Simulation summary

| crystal | system | theory | remark | result |
|---|---|---|---|---|
| a-Hf0.55Y0.36Al0.09O1.775 | - | r2SCAN+rVV10 | a learned potential made the glass | electronic contribution to the dielectric constant 4.08; total static dielectric constant 19.3 |
| Fe0.62Co0.28Zr0.1 amorphous alloy | - | DFT-r2SCAN | a learned potential made the glass; some cells are partly ordered | mass per unit volume 7.84 g/cm3 |
| a-In–Ga–Zn–O (14.3 at.% In, 14.3 at.% Ga, 14.3 at.% Zn and 57.1 at.% O) | Ga_{Zn}, site average, EF = 0 at the valence band edge, reference phases: Ga (α), Zn (hcp) | DFT-r2SCAN | the same calculation in HSE06 failed its lab check; a learned potential made the glass; only 1 of 6 sites gave a value | defect formation energy E_f in the -1 charge state 2.00 eV |
| amorphous Ta2O5 | In on Ta's site | DFT-HSE06 | this method missed its lab check; a learned potential made the glass; often inside a band | standard deviation of the site distribution of vertical levels for the -3 to -4 transition, referenced to the valence band top 0.14 eV |
| a-Ba0.45Te0.55O1.55 | - | r2SCAN+rVV10 | a learned potential made the glass; this method failed its lab check; its conductivities tend to be low | diffuson thermal conductivity (Allen-Feldman) at 300 K 0.369 W/m·K; Dth at 300 K 0.211 mm²/s |
| a-Zn–Sn–O (20 at.% Zn, 20 at.% Sn and 60 at.% O) | C_{i} | DFT-HSE06 | this method failed its lab check; a learned potential made the glass; only 2 of 6 sites gave a value | CTL standard deviation across sites, (+2/+1), relative to E_VBM 0.13 eV; CTL standard deviation across sites, (+1/0), relative to E_VBM 0.23 eV |
| amorphous Nb64Ti36 oxide | - | r2SCAN with HSE06's shift | a learned potential made the glass | theoretical Tauc-plot optical bandgap 4.041 eV; n(633 nm) 2.265 |
| a-Al0.72Hf0.12Zr0.09Y0.07O1.605 | - | r2SCAN+rVV10 | a learned potential made the glass | density (d) 4.555 g/cm3; modulus of elasticity in tension 146.224 GPa; ⟨CN_cation⟩ 5.079; average bond length 1.935 Å; formation energy -3.380 eV per atom |